{"formula": "Co₂Fe₃Mn", "sg": "Cmmm, orthorhombic", "xc": "HSEsol", "magnetic moment per atom [μB per atom]": 2.6}
{"formula": "CoNdSi₃ (100)", "sg": "I4mm, tetragonal", "case": "8.1 Å film", "xc": "PBEsol", "magnetic moment per atom [μB per atom]": 0.6}
{"formula": "Mn₂TaS₆", "sg": "C2/m, monoclinic", "xc": "LDA", "remark": "doubtful: the k-mesh, or the interpolation on it, may be too coarse", "magnetic moment per atom [μB per atom]": 0.6}
{"formula": "Pt₄Co₅ (110)", "sg": "I4/mmm, tetragonal", "case": "11.1 Å film", "xc": "PBEsol", "magnetic moment per atom [μB per atom]": 1.2}